Simulation summary

formula, system, method, remark, reactive adsorption energy from the gas (negative if exothermic) [eV]
"C2H4 adsorbed on dehydrated a-SiO2 with strained, exposed Si sites and a free OH density of 1.4 nm⁻²", "coverage 0.69 per nm², reacted: 1 of its C on 1 Si, 1 of its C on 1 O, inserted into a surface bond, and in the surface 1 Si-O bond opened", HSE06-D3//r²SCAN+rVV10, "the same calculation in r2SCAN+rVV10 missed its lab check; one small patch, and a learned potential made the glass; the surface is metastable, as it has a lower form; other products may be lower", -1.81
AlMe3/Si(111):Cl with one Cl on every top Si atom, "coverage 0.87 per nm², reacted: split into AlC2H6Cl (with Cl from the surface, unbound) and CH3 (on Si), 1 Al-C bond opened", rev-vdW-DF2//r²SCAN+rVV10, "not checked against measurements; counts from the monomer, though the vapour can be largely dimers; other products may be lower", -1.38